triclinic Sc₄Sn₃O₁₂ in P1̄, triclinic by r2SCAN+rVV10 => theoretical density 5.52 g cm⁻³, cohesion energy 6.19 eV/atom
orthorhombic Ge₂S₃F₂ in C222₁, orthorhombic by r2SCAN+rVV10 => theoretical density 2.96 g cm⁻³, E_compound − E_competing phases 34 meV per atom, cohesion energy 3.88 eV/atom
YHfGe2N5 in Cmcm by r2SCAN => theoretical density 7.76 g cm⁻³, E_compound − E_competing phases 229 meV per atom, cohesion energy 5.47 eV/atom
orthorhombic VTeF in Cmmm, orthorhombic by r2SCAN+rVV10 => theoretical density 5.91 g cm⁻³, E_compound − E_competing phases 153 meV per atom, cohesion energy 4.42 eV/atom, density of states at the Fermi level 0.30 per eV per atom